Computed values

Ga$_6$Pt$_4$Ca (P-6m2), Hg incorporated on the Ga sublattice (5-fold site), 1/18 substitution
functional: HSE
D(E) averaged from about 0.4 eV below to about 0.4 eV above E$_F$: 0.298 states/eV per atom

NaRhS2 (P-3m1)
functional: MACE-MPA-0 (machine-learned potential)
bulk elastic modulus: 46 GPa

ZnCd$_3$S$_2$Se$_2$ (Cmm2), neutral antisite Zn on the Cd sublattice (site 1 of 2), 32 atoms per supercell
functional: CAM-B3LYP
calculated largest E$_g$ near the Fermi energy: 4.382 eV
calculated highest occupied to lowest unoccupied eigenvalue gap: 4.382 eV

GaMnGe (P4/nmm), Sb incorporated on the Ge sublattice, 1/8 substitution
functional: HSE
remark: doubtful
net spin magnetization integrated over the cell: 31.06 μB

Ga$_{12}$Mn (Im-3)
functional: MACE-MPA-0 (machine-learned potential)
average volume per atom: 18 Å3/atom

Al$_2$SbBi (I-42d)
functional: HSE
E$_{form}$: -0.2 eV per atom

HfLa$_2$O$_5$ (C2/c), neutral interstitial Hf, 48 atoms per supercell
functional: HSE
remark: doubtful: two programs disagree under PBEsol
largest local spin magnetic moment μ$_{spin}$: 0.425 μB

Co$_7$Si (Fm-3m), Ge incorporated on the Si sublattice, 1/4 substitution
functional: r²SCAN
D(E) averaged from about 0.4 eV below to about 0.4 eV above E$_F$: 0.744 states/eV per atom
electron spin polarization in an energy window around E$_F$: -50.11 %
net spin magnetization integrated over the cell: 46.36 μB
largest local spin magnetic moment μ$_{spin}$: 1.865 μB

Pt$_3$SnSSe$_7$ (P3m1), neutral Se monovacancy (site 4 of 7), 36 atoms per supercell
functional: MS1
D(E) averaged from about 0.4 eV below to about 0.4 eV above E$_F$: 0.187 states/eV per atom

GaAu$_3$Mg$_4$ (P4/mmm)
functional: r2SCAN+SOC
D(E) averaged from about 0.4 eV below to about 0.4 eV above E$_F$: 0.257 states/eV per atom

tetragonal Y2MnAsO8(100) surface (I-4m2), film thickness 7.1 Å
functional: optPBE-vdW
net spin moment: 0.2 Bohr magnetons per atom

(100) InAgTi surface (C2/m), film thickness 14.3 Å
functional: GGA-PBEsol
specific surface energy: 1.4 J m⁻²